Mg4CuZn (I422), (100) surface, 9.8 Å film by optB88-vdW (remark: doubtful) → density of states within about 0.2 eV of the Fermi energy 0.484 states/eV per atom
Cr5Fe3(010) surface (Cmmm, #65), thickness t = 7.9 Å by EV93 (remark: doubtful: the cells may be in different spin or electronic states, so their differences needn't come from the stated change) → density of states within about 0.2 eV of the Fermi energy 1.064 states/eV per atom, spin polarization ratio near the Fermi energy -3.36 %, maximum local spin moment 2.608 Bohr magnetons
braggite (PdPt3S4), V(S)^× defect, 32-atom supercell, elemental reference states by WC (remark: doubtful: it includes the strain energy of another functional's geometry) → defect formation enthalpy ΔHf 3.74 eV
LiYI4 (P2/m, #10), freestanding sheet, 1L by r2SCAN+D3(BJ) → E_vac − E_VBM 6.64 eV
Sc3C2 (P-3m1, #164), S(C) defect, substituted fraction x = 1/14 by r2SCAN meta-GGA → length of lattice vector a 3.380 Å, unit-cell edge length c 8.431 Å, ⟨d⟩ from the doped site to its 6 NNs 2.531 Å, ΔV_atom/V_atom 0.204 %
Ta2WCu, (110) film, about 9 Å thick, with Pt for the outermost Cu by HISS → calculated bandgap 0.00 eV
Ir2PdGa3 (P4/mmm), (110) surface, 4.1 Å film by r2SCAN meta-GGA → density of states within about 0.2 eV of the Fermi energy 0.813 states/eV per atom
Zr4AgZn (P4/mmm), (110) surface, 9.2 Å film by HSE06 hybrid DFT → density of states within about 0.2 eV of the Fermi energy 0.795 states/eV per atom